[r²SCAN molecular dynamics] initially bare cubic TaN(100), then modified (added Cl: 2.6 per nm²), recoil ejection of Cl from the surface, kick along the outward normal to the Cl atom, which has 1 Cl-Ta bond to the surface and is outermost, 0.77 nm² cell at 0 K, one trajectory after a recoil of 4.657 eV (remark: the fragment may still share charge with the slab where its flight was stopped): kinetic energy of the Cl along the normal (at 10.4 fs) = 3.91 eV, kinetic energy of the Cl along the normal (at 22.91 fs) = 2.83 eV, kinetic energy of the Cl along the normal (at 37.71 fs) = 2.03 eV, kinetic energy of the Cl along the normal (at 51.62 fs) = 1.60 eV, kinetic energy of the Cl along the normal (at 71.27 fs) = 1.33 eV